Relaxed structures from a DFT study of these cases:
- C on Si's site with added H near the interface of SiO2 on the polar faces of 4H-SiC
- C on Si's site near the interface of SiO2 on the polar faces of 4H-SiC

They can include metastable forms and reference structures, such as a clean host or a free molecule. Learned potentials proposed many of the starting structures, and made any amorphous part.

A periodic cell (C92H9O63Si119, charge +1), relaxed in r2SCAN:
283
Lattice="11.0972 0 0 -0.4268 11.089 0 -0.8096 0.6209 25.9901" pbc="T T T"
C 4.072 4.599 0.52
C 4.899 1.572 0.646
C 10.045 2.92 0.552
C 6.967 3.785 0.587
Si 8.729 4.268 0.581
C 3.169 7.558 0.644
C 7.967 0.931 0.655
C 0.945 5.225 0.726
C 1.875 2.308 0.753
C 5.281 9.769 0.793
C 2.291 10.467 0.763
C 10.399 11.062 0.751
C 6.316 6.881 0.861
C 0.082 8.105 0.852
C 8.18 8.738 0.856
Si 3.616 2.85 1.249
Si 2.734 5.8 1.188
Si 6.59 2.099 1.287
Si 0.578 3.51 1.345
Si 5.786 5.089 1.317
Si 7.001 10.24 1.298
Si 1.442 0.58 1.376
Si 9.627 1.299 1.412
Si 4.866 8.058 1.381
Si 1.845 8.719 1.362
Si 9.933 9.367 1.436
Si 4.004 10.99 1.377
Si 10.762 6.392 1.572
C 7.632 7.436 1.572
C 9.108 5.461 1.781
C 8.821 4.682 3.144
C 2.744 5.84 3.133
C 7.778 7.412 3.117
C 1.456 0.661 3.25
C 9.6 1.434 3.248
C 6.609 2.188 3.168
C 3.611 2.895 3.16
C 0.593 3.62 3.232
C 5.737 5.108 3.192
C 4.848 8.085 3.241
C 1.897 8.811 3.241
C 7.015 10.346 3.188
C 4.031 11.046 3.244
C 9.983 9.534 3.283
C -0.17 6.616 3.383
Si 8.323 2.755 3.745
Si 6.171 0.472 3.849
Si 5.308 3.395 3.828
Si 2.328 4.125 3.817
Si 7.409 5.701 3.848
Si 4.439 6.341 3.83
Si 3.172 1.181 3.858
Si 0.204 1.91 3.896
Si 1.519 7.098 3.896
Si 9.549 7.823 3.889
Si 6.545 8.629 3.856
Si 3.588 9.325 3.881
Si 0.609 10.029 3.893
Si 8.71 10.794 3.884
Si 10.488 4.906 3.951
C 6.169 0.456 5.736
C 8.306 2.708 5.67
C 5.308 3.403 5.724
C 2.336 4.141 5.727
C 7.429 5.646 5.733
C 4.448 6.36 5.727
C 6.579 8.6 5.741
C 3.175 1.189 5.754
C 0.198 1.918 5.771
C 10.456 4.872 5.802
C 1.505 7.1 5.778
C 9.557 7.829 5.768
C 3.6 9.329 5.766
C 0.614 10.044 5.779
C 8.715 10.798 5.758
Si 6.597 2.181 6.345
Si 1.473 0.688 6.404
Si 9.571 1.445 6.352
Si 3.609 2.91 6.383
Si 0.641 3.643 6.394
Si 8.726 4.407 6.36
Si 5.724 5.134 6.361
Si 2.76 5.859 6.397
Si -0.217 6.609 6.385
Si 7.849 7.362 6.38
Si 4.874 8.089 6.38
Si 1.906 8.823 6.413
Si 9.996 9.561 6.396
Si 7.009 10.317 6.394
Si 4.035 11.054 6.392
C 9.567 1.428 8.232
C 6.589 2.159 8.235
C 8.723 4.387 8.237
C 5.722 5.134 8.241
C 7.853 7.36 8.246
C 1.474 0.695 8.289
C 3.612 2.908 8.28
C 0.644 3.648 8.265
C 2.757 5.861 8.288
C -0.218 6.612 8.255
C 4.88 8.086 8.269
C 1.903 8.824 8.293
C 10.001 9.563 8.277
C 7.009 10.309 8.281
C 4.034 11.047 8.284
Si 6.991 3.884 8.838
Si 9.156 6.14 8.834
Si 7.872 0.948 8.91
Si 4.887 1.678 8.933
Si 1.909 2.423 8.933
Si 10.033 3.134 8.85
Si 4.031 4.628 8.926
Si 1.049 5.37 8.92
Si 6.156 6.853 8.898
Si 3.183 7.588 8.929
Si 0.191 8.33 8.912
Si 8.289 9.074 8.91
Si 5.305 9.809 8.927
Si 2.328 10.55 8.925
Si -0.673 11.297 8.903
C 10.045 3.116 10.712
C 6.981 3.869 10.689
C 9.156 6.139 10.68
C 7.875 0.944 10.823
C 1.905 2.429 10.836
C 4.035 4.628 10.831
C 1.047 5.363 10.827
C 6.16 6.849 10.792
C 3.188 7.587 10.831
C 0.187 8.319 10.799
C 8.29 9.067 10.802
C 5.305 9.804 10.83
C 2.323 10.547 10.81
C -0.675 11.298 10.797
C 4.88 1.672 10.864
Si 8.727 4.375 11.115
Si 1.466 0.696 11.421
Si 5.767 5.111 11.402
Si -0.262 6.582 11.408
Si 7.876 7.319 11.399
Si 1.892 8.821 11.431
Si 10.007 9.567 11.407
Si 7.016 10.301 11.449
Si 9.581 1.447 11.461
Si 6.603 2.184 11.457
Si 3.599 2.919 11.508
Si 0.599 3.64 11.467
Si 2.761 5.862 11.468
Si 4.897 8.079 11.476
Si 4.018 11.019 11.487
C 8.735 4.355 12.839
C 1.47 0.693 13.279
C 5.812 5.095 13.282
C -0.289 6.55 13.308
C 7.897 7.287 13.294
C 1.874 8.813 13.306
C 10.011 9.577 13.277
C 7.017 10.296 13.338
C 9.579 1.468 13.444
C 6.616 2.191 13.39
C 0.56 3.64 13.422
C 2.78 5.873 13.374
C 4.915 8.069 13.419
C 4.015 10.997 13.41
C 3.58 2.934 13.47
Si 7.632 5.455 13.814
Si 8.351 2.895 13.897
Si 10.191 4.809 13.867
Si 4.552 6.312 13.94
Si 1.416 7.088 13.911
Si 9.593 7.831 13.858
Si 0.613 10.06 13.9
Si 8.724 10.792 13.949
Si 6.165 0.442 13.973
Si 3.158 1.162 13.977
Si 0.219 1.888 14.015
Si 5.344 3.425 13.974
Si 6.659 8.541 13.976
Si 3.553 9.23 14.046
Si 2.244 4.207 14.053
C 8.714 4.422 15.165
H 1.252 7.161 15.357
O 9.539 7.958 15.489
O 0.669 10.221 15.548
O 6.053 0.441 15.589
O 2.951 1.042 15.611
O 5.508 3.627 15.609
O 4.793 6.17 15.572
O 6.986 8.572 15.61
O 8.729 10.528 15.584
O 0.417 1.665 15.679
O 1.997 4.478 15.673
O 3.328 8.948 15.666
Si 8.485 9.013 16.147
Si 1.526 0.553 16.24
H 8.694 4.46 16.251
Si 5.188 4.916 16.536
Si 2.401 5.13 17.107
O 2.432 6.746 17.105
Si 3.077 8.239 17.119
Si 6.221 0.714 17.156
H 10.378 1.689 17.171
O 7.437 1.759 17.349
O 3.883 4.573 17.429
O 6.281 5.27 17.671
O 8.759 8.931 17.715
O 4.882 1.391 17.785
O 4.537 8.155 17.799
O 6.101 10.363 17.848
O 1.214 11.497 17.844
O 9.991 1.453 18.026
O 2.089 9.097 18.077
O 1.505 4.571 18.338
Si 8.58 2.089 18.44
O 8.718 3.709 18.585
Si 5.589 9.038 18.632
O 8.947 6.431 18.706
Si 8.393 7.943 18.936
Si 1.479 10.315 18.95
O 6.782 8.03 19.054
Si 4.562 2.182 19.165
O 2.997 2.568 19.272
Si 5.879 5.016 19.261
O 5.494 3.456 19.413
Si 8.692 5.039 19.51
Si 1.895 3.674 19.641
H 4.826 5.905 19.742
O 0.072 9.998 19.678
O 8.105 1.363 19.819
O 4.875 9.552 19.976
O 0.537 2.98 20.192
O 7.218 5.208 20.161
O 2.512 10.648 20.18
O 4.961 1.158 20.348
O 9.063 8.528 20.277
O 9.788 4.843 20.685
Si 4.066 10.743 20.678
Si 10.093 9.64 20.823
O 2.466 4.603 20.88
Si 8.656 1.091 21.308
Si -0.518 3.559 21.284
O 9.237 10.908 21.359
O 9.534 2.408 21.686
O 1.08 6.649 21.761
O -0.235 8.963 22.089
Si 1.685 5.196 22.165
O 4.523 10.601 22.234
O 7.369 0.852 22.308
O 0.423 4.187 22.496
Si 0.23 7.591 22.76
Si 5.639 11.375 23.125
O 9.985 6.726 23.212
O 2.558 5.45 23.512
O 9.139 4.087 23.831
O 5.231 1.367 23.983
O 1.2 7.869 24.038
O 9.811 1.665 24.167
O 4.114 3.605 24.215
Si 9.738 5.546 24.27
O 6.173 10.342 24.27
O 2.58 1.498 24.363
O 5.087 5.918 24.404
O 6.861 7.924 24.427
O 4.028 8.131 24.383
O 2.491 10.051 24.363
O 0.037 10.934 24.36
O 8.73 10.078 24.472
Si 3.673 5.085 24.629
Si 4.043 2.105 24.763
Si 2.489 8.497 24.794
Si 8.923 2.817 24.865
H 7.771 6.752 24.871
Si 1.522 11.201 24.914
Si 9.679 11.348 24.906
Si 5.36 7.414 24.962
Si 7.317 9.452 24.958
O 8.33 5.951 25.146
O 7.503 1.948 25.227
O -0.088 5.652 25.267
H 5.902 4.279 25.523
H 1.002 2.941 25.646
H -0.737 8.686 25.747
H 4.44 10.4 25.693

A periodic cell (C92H9O63Si119, charge +3), relaxed in r2SCAN:
283
Lattice="11.0972 0 0 -0.4268 11.089 0 -0.8096 0.6209 25.9901" pbc="T T T"
C 4.073 4.656 0.506
C 4.925 1.632 0.65
C 3.209 7.617 0.626
C 7.969 1.003 0.721
C 0.923 5.319 0.741
C 2.318 10.562 0.748
C 10.83 0.107 0.769
C 1.878 2.392 0.752
C 9.988 3.086 0.779
C 7.029 3.871 0.77
C 6.359 6.903 0.771
C 0.2 8.296 0.788
C 8.245 8.829 0.768
C 5.304 9.814 0.785
C 9.03 6.212 0.923
Si 3.628 2.903 1.235
Si 2.748 5.861 1.168
Si 6.592 2.149 1.337
Si 5.772 5.142 1.301
C 7.86 7.323 1.349
Si 4.928 8.082 1.341
Si 1.919 8.82 1.334
Si 7.034 10.27 1.282
Si 1.456 0.659 1.376
Si 0.591 3.581 1.382
Si 8.698 4.342 1.403
Si -0.26 6.627 1.443
Si 9.973 9.473 1.379
Si 4.03 11.042 1.358
Si 9.624 1.373 1.493
C 7.879 7.313 3.017
C 2.749 5.84 3.119
C 6.597 2.142 3.225
C 3.62 2.896 3.161
C 5.728 5.104 3.188
C 4.881 8.066 3.212
C 1.911 8.802 3.223
C 7.039 10.307 3.185
C 4.035 11.032 3.237
C 1.47 0.667 3.256
C 9.602 1.389 3.326
C 0.618 3.607 3.257
C 8.734 4.351 3.259
C -0.221 6.572 3.281
C 10.007 9.521 3.251
Si 5.31 3.38 3.834
Si 2.339 4.124 3.818
Si 7.438 5.608 3.799
Si 4.446 6.337 3.814
Si 1.499 7.074 3.844
Si 9.566 7.803 3.834
Si 6.604 8.557 3.78
Si 6.168 0.423 3.854
Si 3.184 1.176 3.853
Si 0.21 1.894 3.917
Si 8.294 2.628 3.886
Si 10.444 4.843 3.884
Si 3.609 9.306 3.859
Si 0.624 10.025 3.873
Si 8.73 10.751 3.889
C 6.173 0.409 5.747
C 5.317 3.375 5.735
C 2.345 4.12 5.731
C 7.447 5.609 5.705
C 4.453 6.337 5.717
C 1.493 7.069 5.739
C 9.571 7.8 5.731
C 6.605 8.549 5.695
C 3.187 1.167 5.756
C 0.203 1.893 5.792
C 8.297 2.629 5.765
C 10.445 4.845 5.76
C 3.612 9.298 5.753
C 0.625 10.024 5.767
C 8.728 10.753 5.769
Si 5.736 5.108 6.343
Si 1.486 0.662 6.402
Si 9.582 1.393 6.384
Si 6.589 2.129 6.375
Si 3.617 2.886 6.384
Si 0.642 3.623 6.38
Si 8.728 4.362 6.356
Si 2.764 5.838 6.378
Si -0.218 6.575 6.355
Si 7.869 7.322 6.351
Si 4.894 8.058 6.354
Si 1.913 8.792 6.386
Si 10.013 9.524 6.383
Si 7.022 10.266 6.379
Si 4.042 11.018 6.388
C 8.728 4.359 8.239
C 5.73 5.111 8.232
C -0.214 6.583 8.236
C 7.862 7.331 8.228
C 1.48 0.668 8.292
C 9.576 1.389 8.259
C 6.581 2.122 8.258
C 3.614 2.884 8.285
C 0.644 3.627 8.261
C 2.761 5.841 8.277
C 4.892 8.062 8.254
C 1.909 8.795 8.277
C 10.011 9.531 8.272
C 7.014 10.273 8.276
C 4.036 11.018 8.286
Si 6.994 3.851 8.838
Si 9.166 6.112 8.826
Si 7.876 0.908 8.92
Si 4.886 1.645 8.947
Si 1.914 2.396 8.933
Si 10.039 3.104 8.857
Si 4.039 4.604 8.92
Si 1.057 5.345 8.915
Si 6.169 6.826 8.888
Si 3.196 7.562 8.919
Si 0.203 8.296 8.904
Si 8.301 9.04 8.904
Si 5.314 9.777 8.924
Si 2.337 10.517 8.922
Si -0.659 11.259 8.913
C 10.051 3.091 10.723
C 6.981 3.846 10.689
C 9.16 6.12 10.675
C 7.876 0.919 10.829
C 1.906 2.41 10.836
C 4.038 4.609 10.826
C 1.051 5.343 10.824
C 6.165 6.829 10.785
C 3.194 7.567 10.824
C 0.192 8.294 10.793
C 8.294 9.043 10.799
C 5.309 9.781 10.828
C 2.327 10.523 10.808
C -0.67 11.273 10.803
C 4.878 1.649 10.874
Si 8.717 4.365 11.116
Si 1.466 0.679 11.429
Si 5.764 5.097 11.406
Si -0.264 6.564 11.417
Si 7.874 7.303 11.405
Si 1.891 8.802 11.438
Si 10.006 9.545 11.416
Si 9.579 1.426 11.478
Si 6.6 2.166 11.471
Si 3.596 2.905 11.523
Si 0.599 3.627 11.481
Si 2.759 5.847 11.475
Si 4.897 8.063 11.484
Si 7.014 10.281 11.461
Si 4.017 10.999 11.501
C 8.751 4.322 12.84
C 1.478 0.673 13.278
C 5.822 5.072 13.28
C -0.285 6.528 13.313
C 7.905 7.261 13.295
C 1.878 8.79 13.306
C 10.017 9.552 13.28
C 7.021 10.273 13.344
C 9.585 1.443 13.445
C 6.621 2.171 13.397
C 0.567 3.621 13.422
C 2.786 5.854 13.375
C 4.922 8.048 13.418
C 4.019 10.972 13.415
C 3.585 2.918 13.477
Si 7.634 5.435 13.828
Si 8.35 2.877 13.914
Si 10.193 4.793 13.883
Si 1.417 7.072 13.928
Si 9.593 7.814 13.879
Si 0.615 10.045 13.915
Si 6.164 0.426 13.999
Si 3.161 1.146 13.992
Si 0.223 1.872 14.027
Si 5.346 3.411 13.995
Si 4.553 6.295 13.955
Si 6.66 8.524 13.995
Si 8.725 10.772 13.965
Si 2.241 4.197 14.079
Si 3.552 9.211 14.067
C 8.711 4.41 15.17
H 1.252 7.145 15.372
O 9.535 7.943 15.503
O 6.049 0.436 15.606
O 2.954 1.024 15.615
O 5.519 3.624 15.616
O 4.798 6.154 15.573
O 6.99 8.556 15.617
O 0.667 10.215 15.553
O 8.733 10.511 15.588
O 0.43 1.661 15.675
O 1.971 4.482 15.681
O 3.32 8.925 15.669
Si 8.485 9.002 16.174
Si 1.528 0.545 16.257
H 8.686 4.452 16.256
Si 5.18 4.906 16.559
Si 2.382 5.123 17.133
O 2.433 6.738 17.11
Si 3.072 8.234 17.145
Si 6.212 0.739 17.181
H 10.404 1.774 17.185
O 7.439 1.775 17.338
O 3.863 4.548 17.418
O 6.264 5.277 17.685
O 8.755 8.947 17.735
O 4.872 1.441 17.775
O 4.538 8.165 17.803
O 6.076 10.387 17.875
O 1.215 11.505 17.85
O 9.992 1.5 18.014
O 2.078 9.104 18.077
Si 8.582 2.14 18.427
O 1.484 4.565 18.355
O 8.71 3.762 18.548
O 8.944 6.469 18.726
Si 5.574 9.054 18.658
Si 8.386 7.973 18.974
Si 1.464 10.319 18.96
O 6.774 8.056 19.072
Si 4.542 2.206 19.174
O 2.976 2.586 19.304
Si 5.869 5.034 19.286
O 5.472 3.478 19.435
Si 8.688 5.067 19.513
Si 1.863 3.683 19.679
O 0.045 10.012 19.656
O 8.113 1.441 19.815
H 4.814 5.93 19.75
O 4.841 9.547 19.996
O 0.508 2.983 20.232
O 7.214 5.226 20.168
O 2.486 10.658 20.189
O 4.956 1.156 20.325
O 9.044 8.572 20.312
O 9.779 4.859 20.684
Si 4.039 10.754 20.681
Si 10.081 9.695 20.829
O 2.412 4.635 20.906
Si 8.644 1.15 21.306
Si -0.541 3.587 21.321
O 9.238 10.978 21.341
O 9.492 2.464 21.765
O 1.022 6.681 21.785
O -0.221 9.049 22.097
Si 1.63 5.229 22.195
O 4.484 10.644 22.241
O 7.345 0.885 22.271
O 0.376 4.218 22.538
Si 0.206 7.663 22.767
Si 5.602 11.463 23.083
O 9.929 6.871 23.248
O 2.531 5.492 23.527
O 5.238 1.493 23.916
O 8.784 4.488 24.109
O 1.179 7.911 24.053
O 4.164 3.693 24.235
O 9.793 2.069 24.339
O 6.812 8.127 24.305
O 4.01 8.232 24.332
O 2.4 10.123 24.334
O 6.109 10.494 24.291
O -0.008 11.233 24.339
O 2.614 1.599 24.364
Si 9.596 5.862 24.44
O 5.09 5.999 24.356
O 8.68 10.406 24.405
Si 3.686 5.16 24.608
Si 4.077 2.193 24.755
H 7.714 7.317 24.807
Si 2.472 8.572 24.767
Si 5.346 7.504 24.882
Si 7.323 9.659 24.891
Si 1.501 11.325 24.889
Si 9.64 11.655 24.9
Si 8.784 3.127 25.046
O 7.46 2.106 25.319
O -0.143 5.714 25.303
O 8.459 6.775 25.376
H 0.993 3.018 25.645
H 6.25 4.481 25.666
H -0.631 8.874 25.683
H 4.466 10.443 25.684

A periodic cell (C92H9O63Si119, charge +2, net moment 1 μB), relaxed in r2SCAN:
283
Lattice="11.0972 0 0 -0.4268 11.089 0 -0.8096 0.6209 25.9901" pbc="T T T"
C 4.071 4.657 0.511
C 3.207 7.618 0.632
C 7.966 1.003 0.728
C 4.924 1.632 0.654
C 0.921 5.321 0.748
C 10.828 0.108 0.774
C 1.876 2.392 0.756
C 9.987 3.089 0.783
C 7.027 3.872 0.775
C 6.356 6.903 0.776
C 0.198 8.297 0.793
C 8.243 8.832 0.773
C 5.303 9.815 0.79
C 2.316 10.563 0.753
C 9.026 6.214 0.932
Si 3.627 2.903 1.242
Si 2.746 5.862 1.177
Si 6.592 2.149 1.345
Si 5.771 5.142 1.31
Si 4.927 8.083 1.349
Si 1.917 8.821 1.342
Si 7.033 10.27 1.292
Si 1.455 0.66 1.383
Si 0.591 3.582 1.389
Si 8.696 4.343 1.411
C 7.86 7.322 1.354
Si 9.972 9.473 1.387
Si 4.03 11.042 1.366
Si 9.621 1.374 1.5
Si -0.261 6.628 1.451
C 7.877 7.314 3.022
C 2.747 5.841 3.124
C 6.595 2.144 3.23
C 3.617 2.897 3.164
C 5.726 5.105 3.193
C 4.879 8.068 3.217
C 1.908 8.804 3.227
C 7.037 10.308 3.19
C 4.033 11.033 3.241
C 1.468 0.668 3.26
C 9.6 1.391 3.329
C 0.615 3.609 3.261
C 8.732 4.352 3.264
C -0.224 6.574 3.286
C 10.005 9.523 3.255
Si 5.309 3.38 3.84
Si 2.338 4.124 3.823
Si 7.437 5.609 3.805
Si 4.446 6.337 3.82
Si 1.498 7.074 3.849
Si 9.565 7.803 3.841
Si 6.603 8.557 3.786
Si 6.168 0.424 3.86
Si 3.184 1.177 3.858
Si 0.209 1.894 3.922
Si 8.293 2.628 3.892
Si 10.443 4.843 3.89
Si 3.608 9.306 3.865
Si 0.623 10.025 3.878
Si 8.729 10.751 3.894
C 5.314 3.377 5.739
C 2.341 4.123 5.733
C 7.444 5.611 5.709
C 4.45 6.339 5.72
C 1.49 7.072 5.742
C 9.568 7.802 5.735
C 6.602 8.551 5.699
C 6.17 0.411 5.75
C 3.184 1.17 5.759
C 0.2 1.895 5.794
C 8.294 2.631 5.768
C 10.442 4.847 5.763
C 3.609 9.3 5.756
C 0.622 10.026 5.771
C 8.725 10.756 5.772
Si 5.732 5.111 6.347
Si 1.481 0.665 6.404
Si 9.578 1.396 6.387
Si 6.585 2.133 6.378
Si 3.613 2.89 6.387
Si 0.638 3.626 6.382
Si 8.724 4.365 6.359
Si 2.76 5.841 6.381
Si -0.223 6.578 6.359
Si 7.864 7.325 6.354
Si 4.89 8.061 6.357
Si 1.909 8.795 6.389
Si 10.008 9.527 6.386
Si 7.018 10.269 6.382
Si 4.037 11.022 6.391
C 8.725 4.361 8.241
C 5.728 5.112 8.235
C -0.217 6.585 8.238
C 7.86 7.332 8.231
C 1.477 0.67 8.293
C 9.574 1.391 8.26
C 6.578 2.124 8.26
C 3.611 2.885 8.286
C 0.641 3.629 8.262
C 2.758 5.843 8.278
C 4.889 8.064 8.257
C 1.906 8.797 8.279
C 10.008 9.532 8.274
C 7.012 10.275 8.278
C 4.033 11.02 8.287
Si 6.99 3.855 8.839
Si 9.162 6.114 8.827
Si 7.872 0.912 8.919
Si 4.881 1.648 8.946
Si 1.909 2.399 8.932
Si 10.035 3.107 8.855
Si 4.035 4.607 8.92
Si 1.052 5.348 8.914
Si 6.165 6.829 8.889
Si 3.191 7.565 8.918
Si 0.198 8.3 8.904
Si 8.296 9.043 8.904
Si 5.309 9.78 8.924
Si 2.332 10.521 8.922
Si -0.664 11.263 8.912
C 10.047 3.094 10.72
C 6.979 3.848 10.69
C 9.158 6.121 10.677
C 7.873 0.92 10.829
C 1.903 2.411 10.836
C 4.035 4.61 10.827
C 1.048 5.345 10.823
C 6.163 6.83 10.786
C 3.191 7.569 10.825
C 0.19 8.296 10.794
C 8.292 9.045 10.8
C 5.306 9.783 10.829
C 2.324 10.524 10.809
C -0.672 11.274 10.803
C 4.875 1.65 10.873
Si 8.719 4.363 11.115
Si 1.465 0.679 11.425
Si 5.764 5.097 11.403
Si -0.265 6.565 11.413
Si 7.874 7.303 11.402
Si 1.89 8.802 11.434
Si 10.006 9.545 11.412
Si 9.578 1.426 11.471
Si 6.599 2.166 11.466
Si 3.595 2.905 11.517
Si 0.597 3.626 11.475
Si 2.758 5.847 11.47
Si 4.896 8.062 11.479
Si 7.013 10.281 11.457
Si 4.016 11 11.496
C 8.743 4.329 12.838
C 1.473 0.676 13.278
C 5.816 5.076 13.281
C -0.288 6.531 13.312
C 7.9 7.266 13.296
C 1.875 8.793 13.306
C 10.013 9.555 13.279
C 7.017 10.276 13.343
C 9.581 1.447 13.444
C 6.617 2.173 13.395
C 0.563 3.623 13.422
C 2.781 5.856 13.373
C 4.918 8.051 13.418
C 4.016 10.976 13.414
C 3.58 2.92 13.475
Si 7.631 5.437 13.821
Si 8.349 2.878 13.906
Si 10.191 4.794 13.876
Si 4.55 6.297 13.947
Si 1.415 7.073 13.92
Si 9.591 7.815 13.872
Si 0.613 10.045 13.908
Si 6.162 0.427 13.99
Si 3.158 1.147 13.984
Si 0.22 1.873 14.018
Si 5.343 3.411 13.986
Si 6.657 8.525 13.988
Si 8.723 10.774 13.957
Si 2.24 4.196 14.069
Si 3.55 9.213 14.057
C 8.71 4.409 15.166
H 1.252 7.146 15.366
O 9.533 7.946 15.5
O 6.049 0.439 15.601
O 2.95 1.028 15.612
O 5.511 3.623 15.613
O 4.789 6.156 15.571
O 6.986 8.56 15.616
O 0.666 10.214 15.55
O 8.73 10.516 15.585
O 0.421 1.66 15.673
O 1.976 4.48 15.679
O 3.32 8.931 15.668
Si 1.524 0.547 16.246
Si 8.482 9.005 16.163
H 8.687 4.451 16.252
Si 5.177 4.907 16.548
Si 2.384 5.124 17.125
O 2.432 6.74 17.112
Si 3.07 8.236 17.135
Si 6.206 0.742 17.172
H 10.385 1.743 17.158
O 7.43 1.781 17.343
O 3.865 4.553 17.422
O 6.263 5.277 17.678
O 8.752 8.95 17.728
O 4.865 1.442 17.771
O 4.534 8.168 17.804
O 1.212 11.506 17.844
O 6.071 10.394 17.875
O 9.989 1.502 18.005
O 2.077 9.103 18.075
Si 8.58 2.141 18.423
O 1.485 4.57 18.351
O 8.711 3.762 18.552
O 8.941 6.471 18.727
Si 5.571 9.058 18.653
Si 8.384 7.978 18.965
Si 1.465 10.321 18.952
O 6.772 8.061 19.07
Si 4.539 2.208 19.169
O 2.974 2.589 19.306
Si 5.865 5.035 19.275
O 5.47 3.479 19.431
Si 8.683 5.069 19.512
Si 1.861 3.688 19.675
H 4.811 5.93 19.742
O 0.048 10.015 19.658
O 8.118 1.442 19.814
O 4.843 9.55 19.997
O 0.503 2.991 20.227
O 7.208 5.229 20.162
O 2.488 10.662 20.182
O 4.955 1.159 20.321
O 9.044 8.576 20.304
O 9.771 4.862 20.688
Si 4.039 10.758 20.678
Si 10.082 9.694 20.827
O 2.409 4.637 20.905
Si 8.645 1.151 21.306
Si -0.544 3.59 21.32
O 9.238 10.978 21.34
O 9.493 2.464 21.764
O 1.019 6.68 21.788
O -0.225 9.045 22.095
Si 1.63 5.229 22.198
O 4.483 10.65 22.239
O 7.344 0.888 22.269
O 0.375 4.217 22.536
Si 0.204 7.662 22.772
Si 5.601 11.466 23.086
O 9.927 6.87 23.252
O 2.531 5.49 23.528
O 5.235 1.498 23.914
O 8.785 4.488 24.111
O 1.179 7.912 24.054
O 4.161 3.694 24.238
O 9.791 2.07 24.342
O 6.808 8.13 24.31
O 4.007 8.233 24.336
O 2.394 10.123 24.337
O 6.109 10.496 24.288
O -0.01 11.237 24.343
O 2.615 1.597 24.367
Si 9.593 5.863 24.448
O 5.086 6.002 24.357
O 8.677 10.41 24.407
Si 3.683 5.16 24.618
Si 4.077 2.194 24.763
H 7.712 7.316 24.813
Si 2.47 8.573 24.777
Si 5.342 7.505 24.891
Si 7.321 9.662 24.899
Si 1.498 11.327 24.898
Si 9.638 11.657 24.909
Si 8.783 3.128 25.054
O 7.458 2.109 25.322
O -0.145 5.718 25.306
O 8.455 6.773 25.379
H 0.991 3.019 25.65
H 6.25 4.482 25.671
H -0.633 8.876 25.688
H 4.465 10.445 25.689
